{"compound": "α-cristobalite SiO2(101) with a single-silanol surface concentration of 4.9 × 10¹⁴ cm⁻²", "system": "reaction Sn-O-H* + InMe3 → Sn-O-InMe2* + CH4 (next cycle's ligand exchange; following O-H* + SnCl4 → O-SnCl3* + HCl and then O-SnCl3* + H2O → O-SnCl2(OH)* + HCl and then O-SnCl2(OH)* + H2O → O-SnCl(OH)2* + HCl and then O-SnCl(OH)2* + H2O → O-Sn(OH)3* + HCl; the grafted Sn is bonded to one O and one OH of the surface), cell area 1.63 nm²", "method": "transition-state theory on rev-vdW-DF2//r²SCAN+rVV10", "remark": "r2SCAN+rVV10 missed its lab check on barriers; other bonds change too; the starting surface has a lower form", "log10 k for the surface reaction of the adsorbed reactant (k in s⁻¹, 300 °C)": 8.2, "log10 k for the surface reaction of the adsorbed reactant (k in s⁻¹, 400 °C)": 8.7}